First-principles data

formula, system, theory, remark, initial-state oxygen 1s core-electron binding energy minus its mean value in the film without defects [eV], "initial-state contribution to the O 1s binding energy shift, referenced to the same atom with no defect present [eV]"
amorphous GaZnO_x (Ga/Zn = 1/1), "O atom (of a hydroxyl; neighbours Ga at 1.86 Å (which has 4 O), Zn at 2.02 Å (4 O); H at 0.986 Å; 0.99 Å from the defect) at interstitial H (charge +1; as a hydroxyl; nearest metals Ga at 2.3 Å, Ga at 2.3 Å, Zn at 2.4 Å, Ga at 2.7 Å and Zn at 3.0 Å)", r²SCAN, "not checked against measurements; a learned potential made the glass; includes a lasting rearrangement of the glass; without the cell's charged background, about 0.2 eV higher per unit of positive charge; with the core hole its sign may differ", 0.44, 0.40
amorphous In-Ga-Zn oxide (In:Ga:Zn = 3:2:1), "O atom (bonded to 3 In; 2.95 Å from the defect) at an O vacancy with one H 2.8 Å away (charge -1; as H on metal; the missing O was bonded to 4 In; the metals nearest to the vacant site are In at 1.7 Å, In at 2.0 Å, In at 2.2 Å, In at 2.4 Å and Ga at 3.4 Å)", r²SCAN, "not checked against measurements; a learned potential made the glass; it may ionize in a larger cell; metals trap two of the electrons, and in HSE06 such forms are almost never as stable as charge +1; without the cell's charged background, about 0.2 eV higher per unit of positive charge; with the core hole its sign may differ", -0.54, -0.18
amorphous indium gallium zinc oxide with an atomic ratio of In:Ga:Zn = 2:1:3, "O atom (bonded to 2 Ga and 1 Zn; 3.97 Å from the defect) at an O vacancy holding one H (charge +1; as H on metal; the missing O was bonded to 1 Ga and 3 Zn; nearest metals Zn at 1.8 Å, Zn at 2.0 Å, Zn at 2.3 Å, Ga at 2.9 Å and Zn at 3.4 Å)", r²SCAN, "not checked against measurements; a learned potential made the glass; without the cell's charged background, about 0.2 eV higher per unit of positive charge; with the core hole its sign may differ", 0.31, -0.02